First-principles data

With PBE+D3(BJ), we obtain for Ge substituting for Al (4-fold site) in Al2NP in R3m (1 in 14) a ΔE_sub of 1.49 eV.